Simulation summary

GaAl2N3 (P31m) / PBEsol / formation energy: -1.17 eV/atom
osmium selenide Os<sub>2</sub>Se<sub>5</sub> (C2/m) / HSE06 / formation energy: 0.18 eV/atom
ordered In<sub>2</sub>SnSe<sub>0.5</sub>S<sub>0.5</sub> (I-4) / r2SCAN+rVV10 / formation energy: -0.30 eV/atom
Ba2SrCl6 (P-62m) / PET-OMAD-S+D3(BJ) (machine-learned potential) / formation energy: -2.74 eV/atom
magnesium sulfate (MgSO<sub>4</sub>) (I4<sub>1</sub>/amd) / r2SCAN / formation energy: -2.10 eV/atom; vs measured: MgSO4 (phase not stated): formation enthalpy = -1288 kJ/mol (298 K)
Zn2GeSiP4 (I-4) / PBEsol / formation energy: -0.27 eV/atom
NaMgRhH6 (F-43m) / mBEEF / formation energy: -0.35 eV/atom
Sr<sub>4</sub>Ir<sub>4</sub>AlSnSi<sub>2</sub> (I4mm) / PBEsol / formation energy: -0.62 eV/atom